ωB97M-V/C-PCM//B3LYP-D4 predicts that the Si–O bond cleavage of Si(OH)$_3$–OSi(CH$_3$)$_3$ by HF together with H$_3$O⁺ in aqueous solution (cluster model of a silylated oxide or low-k dielectric film) (3 extra explicit H2O, [preassociated etchant] = 1 M, associative mechanism) (remark: this method missed its lab check; the change with temperature is unreliable) has a log10 of the Eyring rate constant per bond (s⁻¹) at 80 °C and 1 M preassociated etchant of -0.1.
LC-ωPBE-D3(BJ)/SMD//B3LYP-D4 gives the aqueous cleavage of the Si-Br bond of Si(SiH3)3-Br (a cluster model of silicon after a halogen's etch) by water (helped by F⁻) (microsolvated by 3 extra waters, 1 mol/L etchant, associative route) (remark: this method missed its lab check; the change with temperature is unreliable; rough, as its top isn't a saddle) a log₁₀(k$_{TST}$/s⁻¹) per bond (80 °C, [etchant] = 1 M) of 7.7.
LC-ωPBE-D3(BJ)/SMD//B3LYP-D4 gives Ga–O cleavage of [Ga(OH)$_3$-OSi(OH)$_3$]⁻(aq) by HF$_2$⁻(aq) (Ga silicate cluster model) (1 M etchant, 3 more waters treated explicitly, bond from the metal to the incoming group forms first) (remark: this method missed its lab check; the change with temperature is unreliable; continuum solvation is poor at so high a charge; the metal has fewer neighbors than in many solids, so may react far more easily than its film; the metal may hold too few waters; ωB97M-V's barriers on metals are below measured ones; forms with a further bridge, which can be much lower, were left out) a log₁₀(k$_{TST}$/s⁻¹) per bond (80 °C, [etchant] = 1 M) of 5.8.
ωB97M-V/C-PCM//B3LYP-D4 predicts that the wet-etch step in which HF in water breaks the In-N bond of the InN cluster model In(NH$_2$)$_2$(NH$_3$)-NHIn(NH$_2$)$_2$(NH$_3$) (1 M etchant, 3 more waters treated explicitly, bond from the metal to the incoming group forms first) (remark: this method missed its lab check; the change with temperature is unreliable; the metal has fewer neighbors than in many solids, so may react far more easily than its film; the metal may hold too few waters; ωB97M-V's barriers on metals are below measured ones; forms with a further bridge, which can be much lower, were left out) has a log₁₀(k$_{TST}$/s⁻¹) per bond (80 °C, [etchant] = 1 M) of 6.1.
LC-ωPBE-D3(BJ)/SMD//B3LYP-D4 gives the aqueous cleavage of the Al-N bond of Al(OH)2(H2O)-NHAl(OH)2(H2O) (a cluster model of AlN) by NH2OH (by its O) (1 M etchant, 3 more waters treated explicitly, bond from the metal to the incoming group forms first) (remark: this method missed its lab check; the change with temperature is unreliable; the metal has fewer neighbors than in many solids, so may react far more easily than its film; the metal may hold too few waters; ωB97M-V's barriers on metals are below measured ones; forms with a further bridge, which can be much lower, were left out) a log₁₀(k$_{TST}$/s⁻¹) per bond (80 °C, [etchant] = 1 M) of 2.7.
ωB97M-V/C-PCM//B3LYP-D4 gives the breaking of the Si-O bond in a cluster model of SiO$_2$, Si(OH)$_2$F-OSiH$_3$, on reaction with HF$_2$⁻ in the aqueous phase (microsolvated by 2 extra waters, 1 mol/L etchant, associative route) (remark: this method missed its lab check; the change with temperature is unreliable; rough, as its top isn't a saddle) a log₁₀(k$_{TST}$/s⁻¹) per bond (80 °C, [etchant] = 1 M) of 7.0.
ωB97M-V/C-PCM//B3LYP-D4 gives the aqueous oxidation of the Si-H bond of Si(OH)3-H by peracetic acid with HF (multi-step oxidation pathway, 3 extra explicit waters, 1 mol L⁻¹ pre-associated etchant) (remark: this method missed its lab check; the change with temperature is unreliable) a log10 of the Eyring rate constant per bond (s⁻¹) at 80 °C and 1 M preassociated etchant of -4.8.
ωB97M-V/C-PCM//B3LYP-D4 gives the rupture of the Si–N linkage upon OH⁻ attack on Si(NH$_2$)$_3$–NH$_2$ (a molecular model of silicon nitride) in aqueous media (microsolvated by 2 extra waters, 1 mol/L etchant, associative route) (remark: this method missed its lab check; the change with temperature is unreliable; ωB97M-V's Si-N barriers are far below those from measured etch rates) a log₁₀(k$_{TST}$/s⁻¹) per bond (80 °C, [etchant] = 1 M) of 1.2.